Simulation summary

non-crystalline Ga-Zn oxide of metal composition Ga:Zn = 1:2, O atom (bonded to 1 Ga and 2 Zn; 3.90 Å from the defect) at an O vacancy (charge +2; the missing O was bonded to 2 Ga and 1 Zn; nearest metals Zn at 2.8 Å, Ga at 2.9 Å, Ga at 3.0 Å, Zn at 3.0 Å and Ga at 3.3 Å) | DFT-r2SCAN (remark: such values missed their lab check; a learned potential made the glass; includes a lasting rearrangement of the glass; the sign means little, as η is near 1) | oxygen-17 quadrupolar coupling C_Q: 4.80 MHz | asymmetry parameter of the nuclear quadrupole interaction: 0.94
non-crystalline Ga-Zn oxide of metal composition Ga:Zn = 2:1, O atom (bonded to 2 Ga and 2 Zn; 2.20 Å from the defect) at an O vacancy with one H 3.4 Å away (charge +1; as H on metal; the missing O was bonded to 2 Ga and 1 Zn; the metals nearest to the vacant site are Ga at 1.7 Å, Ga at 2.0 Å, Zn at 2.1 Å, Ga at 3.3 Å and Zn at 3.4 Å) | LAK on r2SCAN geometries (remark: such values missed their lab check; a learned potential made the glass) | oxygen-17 quadrupolar coupling C_Q: 2.50 MHz
amorphous In2O3, O atom (bonded to 4 In; 3.49 Å from the defect) at interstitial H (charge -1; as H on metal; nearest metals In at 1.9 Å, In at 2.8 Å, In at 2.8 Å, In at 3.1 Å and In at 3.5 Å) | LAK on r2SCAN geometries (remark: such values missed their lab check; a learned potential made the glass; usually not the lowest form at this charge) | oxygen-17 quadrupolar coupling C_Q: 2.19 MHz
a-In–Ga–Zn–O with cation ratio In:Ga:Zn = 1:4:1, O atom (neighbours Ga at 1.91 Å (which has 4 O), Zn at 2.06 Å (3 O), Ga at 2.08 Å (5 O), In at 2.16 Å (5 O); 2.48 Å from the defect) at interstitial H (charge -1; as H on metal; nearest metals Zn at 1.6 Å, Ga at 1.8 Å, Ga at 2.4 Å, Ga at 2.8 Å and Ga at 2.9 Å) | HSE06 on r2SCAN geometries (remark: such values missed their lab check; a learned potential made the glass; usually not the lowest form at this charge; includes a lasting rearrangement of the glass) | oxygen-17 quadrupolar coupling C_Q: -1.94 MHz | asymmetry parameter of the nuclear quadrupole interaction: 0.29
non-crystalline In-Ga oxide of metal composition In:Ga = 1:5, O atom (bonded to 3 Ga; 2.72 Å from the defect) at an O vacancy holding one H (charge -1; as H on metal; the missing O was bonded to 3 Ga; nearest metals Ga at 1.7 Å, Ga at 1.8 Å, Ga at 2.2 Å, In at 3.2 Å and Ga at 3.4 Å) | DFT-r2SCAN (remark: such values missed their lab check; a learned potential made the glass; metals trap two of the electrons, and in HSE06 such forms are almost never as stable as charge +1) | oxygen-17 quadrupolar coupling C_Q: 6.19 MHz | asymmetry parameter of the nuclear quadrupole interaction: 0.15
non-crystalline In-Ga oxide of metal composition In:Ga = 1:2, O atom (bonded to 1 In and 2 Ga; 2.43 Å from the defect) at an O vacancy holding two H (charge +2; as one H on metal and a hydroxyl; the missing O was bonded to 3 Ga; nearest metals Ga at 1.8 Å, Ga at 2.3 Å, Ga at 2.7 Å, Ga at 3.0 Å and Ga at 3.0 Å) | DFT-r2SCAN (remark: such values missed their lab check; a learned potential made the glass) | oxygen-17 quadrupolar coupling C_Q: 5.91 MHz | asymmetry parameter of the nuclear quadrupole interaction: 0.55
non-crystalline In-Zn oxide of metal composition In:Zn = 2:1, O atom (bonded to 3 In at 2.04 to 2.17 Å), melt-quench model no. 7, without defects | HSE06 on r2SCAN geometries (remark: such values missed their lab check; a learned potential made the glass) | oxygen-17 quadrupolar coupling C_Q: 3.16 MHz
non-crystalline In-Zn oxide of metal composition In:Zn = 1:2, O atom (bonded to 1 In and 3 Zn at 1.96 to 2.28 Å), melt-quench model no. 6, without defects | DFT-r2SCAN (remark: such values missed their lab check; a learned potential made the glass) | oxygen-17 quadrupolar coupling C_Q: -1.29 MHz | asymmetry parameter of the nuclear quadrupole interaction: 0.81
non-crystalline Ga-Zn oxide of metal composition Ga:Zn = 1:1, O atom (bonded to 2 Ga and 1 Zn; 3.81 Å from the defect) at interstitial H (charge -1; as a hydroxyl; nearest metals Ga at 2.5 Å, Zn at 2.6 Å, Zn at 2.7 Å, Ga at 2.7 Å and Ga at 3.6 Å) | HSE06 on r2SCAN geometries (remark: such values missed their lab check; a learned potential made the glass; metals trap two of the electrons; includes a lasting rearrangement of the glass) | oxygen-17 quadrupolar coupling C_Q: -3.53 MHz
a-In–Ga–Zn–O with cation ratio In:Ga:Zn = 1:2:1, O atom (bonded to 2 Ga and 1 Zn; 2.82 Å from the defect) at an O vacancy holding two H (charge 0; as two H on metals; the missing O was bonded to 1 In, 1 Ga and 1 Zn; nearest metals Zn at 1.8 Å, Ga at 2.1 Å, In at 2.6 Å, Ga at 3.1 Å and Ga at 3.2 Å) | HSE06 on r2SCAN geometries (remark: such values missed their lab check; a learned potential made the glass) | oxygen-17 quadrupolar coupling C_Q: 5.40 MHz
a-In–Ga–Zn–O with cation ratio In:Ga:Zn = 3:2:1, O atom (bonded to 1 In and 2 Ga; 3.07 Å from the defect) at an O vacancy holding two H (charge +2; as one H on metal and a hydroxyl; the missing O was bonded to 2 In, 1 Ga and 1 Zn; nearest metals Zn at 1.8 Å, Ga at 1.9 Å, In at 2.8 Å, In at 2.8 Å and In at 3.2 Å) | DFT-r2SCAN (remark: such values missed their lab check; a learned potential made the glass) | oxygen-17 quadrupolar coupling C_Q: 6.31 MHz | asymmetry parameter of the nuclear quadrupole interaction: 0.59
a-In–Ga–Zn–O with cation ratio In:Ga:Zn = 1:1:4, O atom (bonded to 1 Ga and 3 Zn; 3.86 Å from the defect) at an O vacancy holding two H (charge +2; as one H on metal and a hydroxyl; the missing O was bonded to 1 In, 1 Ga and 2 Zn; nearest metals Ga at 1.9 Å, Zn at 2.0 Å, In at 2.6 Å, Ga at 3.3 Å and Zn at 3.5 Å) | HSE06 on r2SCAN geometries (remark: such values missed their lab check; a learned potential made the glass; the structure isn't a minimum in HSE06; the sign means little, as η is near 1) | oxygen-17 quadrupolar coupling C_Q: 1.49 MHz
non-crystalline In-Zn oxide of metal composition In:Zn = 1:5, O atom (bonded to 1 In and 3 Zn; 3.49 Å from the defect) at an O vacancy holding one H (charge +1; as H on metal; the missing O was bonded to 2 In and 2 Zn; nearest metals Zn at 2.0 Å, In at 2.2 Å, Zn at 2.3 Å, In at 2.4 Å and In at 2.8 Å) | DFT-r2SCAN (remark: such values missed their lab check; a learned potential made the glass) | oxygen-17 quadrupolar coupling C_Q: 3.16 MHz | asymmetry parameter of the nuclear quadrupole interaction: 0.50
non-crystalline Ga-Zn oxide of metal composition Ga:Zn = 5:1, O atom (neighbours Ga at 1.82 Å (which has 4 O), Ga at 1.84 Å (5 O), Ga at 2.31 Å (5 O); 3.41 Å from the defect) at an O vacancy holding one H (charge +1; as H on metal; the missing O was bonded to 3 Ga; nearest metals Ga at 1.6 Å, Ga at 1.9 Å, Ga at 2.3 Å, Ga at 3.2 Å and Ga at 3.6 Å) | LAK on r2SCAN geometries (remark: such values missed their lab check; a learned potential made the glass; includes a lasting rearrangement of the glass) | oxygen-17 quadrupolar coupling C_Q: 5.26 MHz | asymmetry parameter of the nuclear quadrupole interaction: 0.42
a-In–Ga–Zn–O with cation ratio In:Ga:Zn = 2:3:1, O atom (bonded to 1 In and 2 Ga at 1.87 to 2.26 Å), melt-quench model no. 3, without defects | HSE06 on r2SCAN geometries (remark: such values missed their lab check; a learned potential made the glass; the sign means little, as η is near 1) | oxygen-17 quadrupolar coupling C_Q: -3.24 MHz
amorphous In-Ga-Zn oxide (In:Ga:Zn = 1:3:6), O atom (bonded to 1 Ga and 3 Zn; 3.66 Å from the defect) at interstitial H (charge -1; as H on metal; nearest metals In at 1.8 Å, Zn at 1.9 Å, Zn at 2.5 Å, Zn at 3.0 Å and Zn at 3.0 Å) | DFT-r2SCAN (remark: such values missed their lab check; a learned potential made the glass; usually not the lowest form at this charge; the sign means little, as η is near 1) | oxygen-17 quadrupolar coupling C_Q: -2.80 MHz | asymmetry parameter of the nuclear quadrupole interaction: 0.95